Simulation summary

1. Li2CO3 in P63/mcm, neutral O interstitial, 36-atom cell, from the pure elements: HSE defect formation energy 3.02 eV
2. Rh<sub>3</sub>CuAl<sub>2</sub> in P4/mmm, neutral Rh monovacancy (V<sub>Rh</sub>) (14-fold site), 24-atom host supercell, chemical potentials taken from the elemental phases: r²SCAN defect formation energy 2.20 eV
3. BaPdO<sub>3</sub> in P6<sub>3</sub>mc, (10-10) slab, 19.6 Å slab: HSE conduction band minimum below the vacuum level 1.65 eV
4. Ga<sub>3</sub>AlSe<sub>4</sub> in P3m1: rVV10 bulk elastic modulus 31 GPa
5. Ba<sub>2</sub>CuGa<sub>7</sub> in C222, Sn substitutional on Ga (Sn<sub>Ga</sub>) (site 1 of 5), 1 in every 21 substituted: GGA-PBEsol substitution energy E<sub>sub</sub> 0.12 eV
6. LiLa<sub>2</sub>FeO<sub>6</sub> in R-3, Ti substitutional on La (Ti<sub>La</sub>), 1 in every 8 substituted: r2SCAN+rVV10 (remark: not the ground state) substitution energy E<sub>sub</sub> 2.66 eV
7. W<sub>3</sub>NbMo<sub>2</sub>Pt<sub>2</sub> in I2<sub>1</sub>2<sub>1</sub>2<sub>1</sub>: GGA-PBEsol theoretical density 16.43 g/cm³, mean nearest-neighbour distance 2.761 Å, unit-cell edge length a 5.629 Å, lattice parameter b 5.629 Å, lattice parameter c 15.64 Å, mean Mo–neighbor distance (12 nearest neighbors) 2.793 Å
8. BeZn<sub>3</sub>Se<sub>4</sub> in P-43m: AM05+U bulk elastic modulus 66 GPa
9. NiAs-type titanium monosulphide: rev-vdW-DF2 electronic density of states near the Fermi level (within about 0.4 eV) 0.644 states/eV per atom
10. InAl<sub>3</sub>BP<sub>5</sub> in Cm: GGA-PBEsol volume per atom 19.6 Å³ per atom
11. Cs<sub>5</sub>F<sub>4</sub>Cl in C2/m: r2SCAN+SOC (remark: doubtful: it includes the strain energy of another functional's geometry) E<sub>f</sub> -2.71 eV/atom
12. AuCuSi in F-43m: HSE12s (remark: doubtful) electronic density of states near the Fermi level (within about 0.4 eV) 0.337 states/eV per atom